Simulation summary

Compound & Space group & Case & Theory & Surface energy σ [J/m²] \\
\hline
(100) tetragonal LaSnSe surface & #129 & 16.7-Å-thick slab & DFT (PBEsol) & 0.95 \\